{"formula": "tetragonal lithium carbide LiC", "sg": "I4_1/acd", "xc": "HSE06@PBE", "computed direct band gap [eV]": 4.544}
{"formula": "TiZrNTe2", "case": "sheet, -0.75% biaxial strain in its plane", "xc": "PBE", "near-Fermi-level density of states (DOS, window half-width ≈ 0.2 eV) [states/eV per atom]": 0.381, "E(ε) − E(0) [meV per atom]": 1.501, "average in-plane stress (tensile positive) [N/m]": -1.663}